1. MnFeO<sub>3</sub> (manganese iron oxide) (space group No. 5): r2SCAN+U ΔH<sub>f</sub> -1.82 eV/atom
2. Li<sub>3</sub>Ca<sub>3</sub>SbAs<sub>2</sub> (space group No. 189): r²SCAN average volume per atom 22.0 Å3/atom
3. Hf<sub>2</sub>AlN MAX phase (space group No. 194): r²SCAN average volume per atom 15.6 Å3/atom
4. Rb<sub>2</sub>ZrBr<sub>6</sub> (rubidium zirconium bromide) (space group No. 225): r²SCAN ρ 3.94 g/cc, decomposition energy ΔE<sub>d</sub> (compound minus competing phases) -70 meV per atom, cohesive energy per atom 3.55 eV/atom
5. ScFe2Si2 (space group Pbcm), no spin: r²SCAN ΔH<sub>f</sub> -0.43 eV/atom
6. intermetallic LiCa<sub>2</sub>Zn (space group No. 225): r²SCAN ρ 2.35 g/cc, decomposition energy ΔE<sub>d</sub> (compound minus competing phases) 31 meV per atom, cohesive energy per atom 1.91 eV/atom, Fermi-level density of states 0.90 per eV per atom
7. Ag<sub>2</sub>BaGeS<sub>4</sub> (space group No. 121): HSE06 calculated direct band gap 2.23 eV, ρ 4.80 g/cc, decomposition energy ΔE<sub>d</sub> (compound minus competing phases) -48 meV per atom [experimental value: density = 4.898 g/cm³ (tetragonal, calculated from X-ray cell)]
8. K2ZrO3 (space group C2/m): r2SCAN+rVV10 ρ 3.95 g/cc, decomposition energy ΔE<sub>d</sub> (compound minus competing phases) 6 meV per atom, cohesive energy per atom 5.47 eV/atom [experimental value: K2ZrO3 (Pnma): density = 3.3 g/cm³ (single crystal, X-ray density, X-ray diffraction)]
9. Y<sub>8</sub>Ge<sub>3</sub>I<sub>8</sub> (space group No. 166): r2SCAN+rVV10 (remark: the magnetic order is undecided) largest atomic magnetic moment 0.05 Bohr magnetons, volume magnetization μ<sub>0M</sub> 0.02 T, magnitude of the spin polarization at the Fermi level 34 %, lowest energy among non-FM spin configurations, referenced to FM 1 meV per magnetic atom
10. CuMnF<sub>6</sub> (copper manganese fluoride) (space group No. 13): a study of an altermagnet's splitting in HSE06 (with r2SCAN's k-mesh correction) (remark: from a coarse k-mesh) average altermagnetic splitting ⟨ΔE⟩ from HSE06 0.007 eV
11. intermetallic U<sub>2</sub>Hf<sub>3</sub>Ga<sub>3</sub> (space group No. 193): r²SCAN largest atomic magnetic moment 1.90 Bohr magnetons, volume magnetization μ<sub>0M</sub> 0.00 T, magnitude of the spin polarization at the Fermi level 0.0 %, lowest energy among non-FM spin configurations, referenced to FM -12 meV per magnetic atom
12. PBr7Cl10 (space group R3): r2SCAN+D3 magnetic moment per atom 0.00 μ_B/atom
13. MnPdF6 (space group I4/m): r2SCAN+U ρ 3.98 g/cc, decomposition energy ΔE<sub>d</sub> (compound minus competing phases) 24 meV per atom
14. Mg<sub>4</sub>Mn<sub>5</sub>(AsO<sub>4</sub>)<sub>6</sub> (space group No. 5): r2SCAN+U average volume per atom 11.8 Å3/atom
15. Li4BeO3 (space group C2221): PBE ρ 2.21 g/cc, decomposition energy ΔE<sub>d</sub> (compound minus competing phases) 138 meV per atom, cohesive energy per atom 4.37 eV/atom
16. Li<sub>4</sub>EuYbO<sub>4</sub> (lithium europium ytterbium oxide) (space group No. 164): r²SCAN largest atomic magnetic moment 6.69 Bohr magnetons, volume magnetization μ<sub>0M</sub> 0.77 T, magnitude of the spin polarization at the Fermi level 76 %, lowest energy among non-FM spin configurations, referenced to FM 9 meV per magnetic atom